Computed values

When chalcostibite CuS2Sb is calculated with HSE06 hybrid DFT, the calculated bandgap is 1.64 eV. When it is measured, the band gap is 1.5 eV.
When Li4N6Si2Sr3 in C2/m, no. 12 is calculated with HSE06 hybrid DFT, the calculated bandgap is 3.22 eV.
When Cl7In2Tl3 in R3, no. 146 is calculated with HSE06 hybrid DFT, the calculated bandgap is 3.43 eV.
When Tl2PdCl4 in P4/mmm is calculated with HSE06 hybrid DFT, the calculated bandgap is 1.86 eV.
When Ca5Si2N6 in C2/m is calculated with DD-RSH-CAM, the calculated bandgap is 4.36 eV.
When AlO4V in C222_1, no. 20 is calculated with r2SCAN meta-GGA, the calculated bandgap is 3.77 eV.
When Hg2Mo2O7 in P-1, no. 2 is calculated with HSE06 hybrid DFT, the calculated bandgap is 2.67 eV.
When As2InO8Y in I-4m2, no. 119 is calculated with HSE06 hybrid DFT, the calculated bandgap is 4.55 eV.
When LiSeTl in P4/nmm, no. 129 is calculated with r2SCAN+rVV10, the calculated bandgap is 0.94 eV.
When Hg2(CN2)Cl2 in P21/c is calculated with r2SCAN meta-GGA, the calculated bandgap is 2.24 eV.
We ran DD-RSH-CAM with spin-orbit coupling on Cl3MgTl in Pm-3m, no. 221 and found that its calculated bandgap is 6.16 eV.
When AgCr2Li3O8 in C2/m, no. 12 is calculated with an optimally tuned hybrid with spin-orbit coupling, the calculated bandgap is 3.34 eV.
We ran r2SCAN+rVV10 on Pb5Bi2O4F8 in I4/mmm and found that its calculated bandgap is 2.60 eV.
When Sc2B2S in R-3m is calculated with r2SCAN meta-GGA, the calculated bandgap is 0.00 eV.
When Br2Cl2Cu3Rb in C2, no. 5 is calculated with DD-r2SCANH with spin-orbit coupling, the calculated bandgap is 4.48 eV.
When Cs2CuRbS2 in C2/c, no. 15 is calculated with r2SCAN+rVV10, the calculated bandgap is 2.26 eV.